We ran r2SCAN+D3(BJ) on LaPt2Zn3 [P6/mmm] and found that its density of states within about 0.2 eV of the Fermi level is 0.412 states/eV per atom. When InAl2As2P [#156] is calculated with DFT (r2SCAN), the density is 4.066 g/cm³, the mean distance to the nearest neighbour is 2.466 Å, the lattice constant a is 4.060 Å, the lattice constant c is 10.00 Å and the mean distance from the P site to its 4 nearest neighbours is 2.475 Å.